| Formula | System | Method | Remark | Zr IAO charge (ground state) [e] |
|---|---|---|---|---|
| all-amorphous ZrO2-on-Al2O3 stack | Zr atom (bonded to 5 O at 2.04 to 2.48 Å; 2.5 Å from the defect's centre; 2.0 Å into the amorphous ZrO2 from the interface) at an O vacancy (charge 0; 3.1 Å into the amorphous ZrO2 from the interface) in a stack | DFT-HSE06 | one small model of the interface; includes a wider rearrangement of the stack | 1.14 |